## Ti2V2GaAlC2 (P-6m2), neutral C vacancy, C-rich
DFT (r2SCAN) results
formation energy: 3.04 eV